Simulation summary

Formula, Space group, Case, Theory, Calculated electronic band gap [eV]
HfNi2, Fd-3m, on the lattice of HfW2, TPSS, 0.00